{"compound": "InGaZnO4 in the amorphous phase", "system": "O atom (bonded to 3 Ga; 2.50 Å from the defect) at an O vacancy (charge +2; the missing O was bonded to 1 Ga and 2 Zn; nearest metals Zn at 2.2 Å, Ga at 2.5 Å, Zn at 2.8 Å, Ga at 3.1 Å and Ga at 3.5 Å)", "method": "HSE06 on r2SCAN geometries", "remark": "such values missed their lab check; a learned potential made the glass", "quadrupole coupling C_Q of ¹⁷O [MHz]": 4.45}